complex of one oxygen vacancy and 2 hydrogen atoms near the a-SiO2/a-InGaZnO4 interface, in the amorphous InGaZnO4, 6.4 Å away from interface 1 by r²SCAN (remark: one site in one model; a nearby site is lower; a lower state of another sort isn't counted; a lower structure may be missing; the passivant doesn't stay bonded at the defect; includes a wider rearrangement of the stack; an unsure charge correction; its depth differs with its charge; not checked against measurements) → EB (bound if positive) relative to 2 separate interstitial H atoms at 6.0 Å in a-InGaZnO4, for EF = E_VBM(a-InGaZnO4) 0.17 eV, E_bind (>0 if bound) with respect to 2 separate H_i at 6.0 Å inside a-InGaZnO4, EF at the a-InGaZnO4 mid-gap 0.17 eV, H binding energy, positive when bound, referenced to 2 separate H_i 6.0 Å into a-InGaZnO4, EF at the CBM of a-InGaZnO4 0.17 eV